At the PBE level, Ca₂Cs₂Br₅Cl (I4/mmm, tetragonal) (remark: doubtful) shows a hole conductivity effective mass (directional harmonic mean) of 1.342 m_e.
At the BLYP level, a 2D form of MoSSe (C2/m, monoclinic) (2-layer-thick film) shows a hole conductivity effective mass (directional harmonic mean) of 1.185 m_e.
At the r2SCAN level, Ti₄Ca₂SrBaO₁₂ (I4/mmm, tetragonal) (remark: doubtful) shows a hole conductivity effective mass (directional harmonic mean) of 1.191 m_e.
At the PBEsol level, Pb₂ZrHfBa₄O₁₂ (I4/mmm, tetragonal) (remark: doubtful) shows a hole conductivity effective mass (directional harmonic mean) of 0.689 m_e.